Computed values

* ordered Zn₀.₅Cd₀.₅S₀.₅Te₀.₂₅Se₀.₂₅ (space group Fmm2, #42), (1,1) superlattice: DFT (PBEsol) mean electron mass 0.09 electron masses
* ordered Ba₀.₅Sr₀.₅TiO₃ (space group P4/mmm, #123), (2,2) superlattice: DFT (PBE) mean electron mass 0.58 electron masses
* ordered InAl₀.₅Ga₀.₅O₃ (space group R3, #146): DFT (PBE) mean electron mass 0.22 electron masses
* Cd₃SSe₂ (space group Imm2, #44): RPBE mean electron mass 0.10 electron masses
* GeS2 (space group Ibam): r²SCAN+rVV10 mean electron mass 0.63 electron masses
* Zn6SSe5 (space group Cm): DFT (PBEsol) mean electron mass 0.11 electron masses
* ordered K₀.₂₅Na₀.₂₅Li₀.₅Cl₀.₅I₀.₅ (space group R3m, #160), (1,1) superlattice: DFT (PBE) mean electron mass 0.40 electron masses
* ordered Hf₀.₅Zr₀.₂₅Ti₀.₂₅O₂ (space group P-4m2, #115), (1,1) superlattice: DFT (PBEsol) mean electron mass 1.25 electron masses
* CsLuSe2 (space group R-3m): DFT (r2SCAN) mean electron mass 0.44 electron masses
* ordered Sn₀.₅Ge₀.₅S₀.₂₅Se₀.₅Te₀.₂₅ (space group Pm, #6), (2,2) superlattice: rev-vdW-DF2 mean electron mass 0.45 electron masses
* Cs₂PdC₂ (space group P-3m1, #164): DFT (r2SCAN) (remark: doubtful) mean electron mass 0.47 electron masses
* ordered Mo₀.₅W₀.₅S₀.₅Se₁.₅ (space group P3m1, #156), (1,1) superlattice: RPBE mean electron mass 0.55 electron masses
* NaAgO (space group P-42m, #111), (2,2) superlattice: DFT (PBEsol) mean electron mass 0.42 electron masses
* ordered AlSb₀.₅As₀.₅ (space group Pmn2₁, #31), (2,2) superlattice: DFT (PBE) mean electron mass 0.40 electron masses
* InBN₂ (space group P3m1, #156): PW91 mean electron mass 0.15 electron masses
* sodium metaniobate (NaNbO₃) (space group Amm2, #38): DFT (PBEsol) mean electron mass 0.49 electron masses
* LaAgO₂ (space group R-3m, #166): DFT (PBEsol) (remark: doubtful) mean electron mass 0.68 electron masses
* 2H-tungsten(IV) selenide: DFT (PBE) mean electron mass 0.45 electron masses
* zinc-blende GaN (space group F-43m): DFT (PBEsol) mean electron mass 0.16 electron masses [lab value: electron mass 0.15 m_e (zincblende)]
* ordered Al₀.₅Ga₀.₅P₀.₅As₀.₅ (space group P-4m2, #115), (4,4) superlattice: GLLB-SC mean electron mass 0.34 electron masses
* TiNiGe half-Heusler: DFT (PBEsol) mean electron mass 0.88 electron masses
* ordered Al₀.₅Ga₀.₅As (space group P3m1, #156), (1,1) superlattice: PBE+D3 mean electron mass 0.08 electron masses
* ZnCdTe2 (space group P3m1), 2 + 2 superlattice: GLLB-SC mean electron mass 0.08 electron masses
* AlGaP2 (space group P-4m2), 2 + 2 superlattice: DFT (PBE) (remark: doubtful) mean electron mass 0.36 electron masses
* ordered KBr₀.₂₅Cl₀.₂₅I₀.₅ (space group Cm, #8), (1,1) superlattice: RPBE+D3(BJ) mean electron mass 0.37 electron masses
* Hf2GeSiO8 (space group I-4): DFT (PBEsol) mean electron mass 1.24 electron masses
* ordered Cd₀.₂₅Mg₀.₂₅Zn₀.₅S (space group P3m1, #156): revPBE mean electron mass 0.18 electron masses
* SnMgSiGeN₄ (space group Pm, #6), (2,2) superlattice: DFT (r2SCAN) mean electron mass 0.59 electron masses
* ceria (ceric oxide) (space group Fm-3m, #225): revPBE (remark: doubtful) mean electron mass 3.43 electron masses
* ordered Rb₀.₂₅Na₀.₂₅Li₀.₅Se (space group P-6m2, #187), (1,1) superlattice: DFT (PBE) mean electron mass 0.58 electron masses
* MgGeAsP (space group I212121), 1 + 1 superlattice: DFT (PBEsol) (remark: doubtful) mean electron mass 0.15 electron masses
* In2GaAlP4 (space group Pmm2): PBE+D3 mean electron mass 0.14 electron masses